First-principles data

crystal; system; functional; remark; standard deviation of the complete electron paramagnetic resonance line shape from hyperfine coupling to indium, gallium and hydrogen nuclei [mT]; rms width of the whole ESR spectrum from In, Ga and H hyperfine coupling with the dominant nucleus omitted [mT]; normalized participation ratio of the spin density (~170-atom cell)
a-InGaZnO4 obtained at a quenching rate of 270 K ps⁻¹; "O vacancy (charge +1; the missing O was bonded to 1 In, 1 Ga and 1 Zn; nearest metals Zn at 1.7 Å, Ga at 2.1 Å, In at 2.5 Å, Ga at 3.2 Å and Ga at 3.5 Å)"; HSE06 on r²SCAN geometries; "not checked against measurements; a learned potential made the glass; this form is never the stable one in HSE06"; 45.7; 13.2; 0.047